Calculated properties

## a-HfOF2, reaction Hf(CO)2* + 4 F* → Hf vacancy + HfF4(CO)2(g) at a top Hf atom (originally bonded to 6 F), in-plane supercell area: 1.39 nm2
rev-vdW-DF2//r2SCAN+rVV10 results
remark: not checked against measurements; a state may be metastable; one site of one small amorphous model
etch product desorption energy: 2.33 eV

## the gas-phase ligand exchange Zr(C2H5)F3 + Zn(C2H5)2 → Zr(C2H5)2F2 + Zn(C2H5)F
collision-limit rate theory on CCSD(T)//ωB97X-D3(BJ) results
remark: not checked against measurements; no saddle was found, and the real rate may be far lower
log10 of an upper limit on the rate constant (cm³ molecule⁻¹ s⁻¹) at 100 °C in the high-pressure limit: -26.3
log10 of an upper limit on the rate constant (cm³ molecule⁻¹ s⁻¹) at 200 °C in the high-pressure limit: -22.7
log10 of an upper limit on the rate constant (cm³ molecule⁻¹ s⁻¹) at 300 °C in the high-pressure limit: -20.4
log10 of an upper limit on the rate constant (cm³ molecule⁻¹ s⁻¹) at 400 °C in the high-pressure limit: -18.7

## SiBrCl3* → SiCl3* + Br* on Si-terminated HfSi(210) (b < c < a)
harmonic transition-state theory on RPBE//rev-vdW-DF2 results
remark: the path may rise further; only an estimate, as no saddle converged
log10(k_rev/s⁻¹) at 300 °C, per site at unit coverages: -8.0
log10 of the reactive sticking coefficient at 300 °C: -9.5

## gaseous Ti(NEt2)4, name: tetrakis(diethylamido)titanium
binary-encounter-Bethe (BEB) theory on G0W0 levels//ωB97X-D3(BJ) results
remark: not checked against measurements
maximum total electron ionization cross section σ_max: 64.3 Å²
electron energy E_max at peak ionization cross section: 72 eV

## TS of the SiH(CH2)(CH3)2 + HCl abstraction channel in the gas-phase reaction of Cl atoms with SiH(CH3)3, doublet pathway
ωB97X-D3(BJ) results
magnitude of the imaginary vibrational frequency: 1027 1/cm
Hirshfeld charge of the first reactant fragment: 0.19 e
spin density summed over the first reactant's atoms: 0.65

## tetragonal HfO2:Ba,Nb (P42/nmc, 6.25% Ba and 12.5% Nb relative to all cations), stress-free, Hf26Nb4Ba2O64 SQS supercell, one configuration
DFT-LDA results
remark: not checked against measurements; the tetragonal cell is distorted, and is tetragonal only on average; the cell is held, and may deform if free
mean electronic dielectric constant: 5.28

## amorphous HfSiO4, reaction Hf-O + H2S → Hf-SH + H-O of one molecule with one Hf-O bond, at one 1.97 Å bond picked for a low product, with the attacked Hf bonded to 6 O, and the leaving O to 2 Hf at an angle of 107° to the bond
PBE0-D3(BJ) on r2SCAN+rVV10 geometries results
remark: a learned potential made the glass; the attacked bond doesn't fully break
calculated E_g(Γ) at the transition state: 6.13 eV
calculated HOMO–LUMO gap of the product cell at Γ: 6.01 eV

## substitutional Hf on the Ni site in amorphous Ni60Nb40, mean value over the sites sampled
PBEsol on r2SCAN geometries results
remark: not checked against measurements; a learned potential made the glass; only 2 sites gave a value
substitution energy with bulk Hf and bulk Ni as reference states: 0.96 eV

## amorphous Ga-Zn-O with Ga:Zn = 2:1, Ga atom (neighbours O at 1.83, 1.87 and 1.89 Å; nearest metal Zn at 2.75 Å; 1.82 Å from the defect) with the most spin in its sphere at an O vacancy (charge +1; the missing O was bonded to 2 Ga and 1 Zn; nearest metals Ga at 1.8 Å, Zn at 1.9 Å, Ga at 2.2 Å, Ga at 2.7 Å and Zn at 3.3 Å)
HSE06 on r2SCAN geometries results
remark: a learned potential made the glass; this form is never the stable one in HSE06
N_s↑ − N_s↓ in the atom's PAW sphere: 0.118 electrons
l = 1 projected spin population in the atom's PAW augmentation sphere: 0.120 electrons
n_d↑ − n_d↓ in the atom's PAW sphere: 0.012 electrons

## the aqueous cleavage of the Si-Si bond of Si(SiH3)(SnH3)(OH)-SiH3 (a cluster model of SiGeSn) by HF2⁻, 3 further explicit waters, etchant at 1 mol/L, associative path
ωB97M-V/SMD//B3LYP-D4 results
remark: this method missed its lab check
electronic energy of the first intermediate (adduct) relative to the separated reactants: -40.5 kJ mol⁻¹
E_el(INT2, bond cleaved, new group on the center) − E_el(separated reactants): 7.8 kJ mol⁻¹
relative electronic energy of TS3 (H transfer, separated reactants set to zero): 12.5 kJ mol⁻¹

## gaseous BrF5, name: bromine pentafluoride
binary-encounter-Bethe (BEB) theory on G0W0 levels//ωB97X-D3(BJ) results
remark: not checked against measurements
total cross section for ionization by electron impact at 15 eV: 0.0471 Å²
total cross section for ionization by electron impact at 20 eV: 1.11 Å²
total cross section for ionization by electron impact at 30 eV: 3.85 Å²
total cross section for ionization by electron impact at 50 eV: 7.04 Å²
total cross section for ionization by electron impact at 70 eV: 8.46 Å²
total cross section for ionization by electron impact at 100 eV: 9.15 Å²

## reaction HfHCp(NH)* → HfH(Cp)* + NH* on Hf/N-terminated HfN(100)
rev-vdW-DF2 results
d_TS(Hf-N), breaking bond: 3.17 Å
transition-state imaginary-mode wavenumber with immobile slab atoms, sign dropped: 124 1/cm
Q_ads^TS (Bader, net): -0.91 e
zero-point energy correction to the forward activation energy: -0.01 eV